Simulation summary

We ran r2SCAN+rVV10 on Mg substituting for Bi in SrBi2O6 (P-31m) (1 in 6) and found that its substitution energy is 1.35 eV.